Simulation summary

α-cristobalite SiO2(101) surface with 4.9 single silanol groups per nm², band of the O-H stretch of hydrogen-bonded OH bonded to Si (the lower in wavenumber of 2 such; one mode per cell) at the reacting site after the step Sn-O-H* + HfCl4 → Sn-O-HfCl3* + HCl (earlier: SnCl4 binds at O-H and loses Cl as HCl, then H2O replaces the grafted group's Cl with OH, releasing HCl (three times)), 1.6 nm² cell; DFT-PBEsol (remark: not checked against measurements; the product may have lower forms); infrared intensity (per cell, field normal to the surface) 130 km/mol